First-principles data

- F₃FeK (I4/mcm), neutral Oᵢ center, 30-site supercell: DFT (PBEsol) largest host-atom relaxation distance 2.590 Å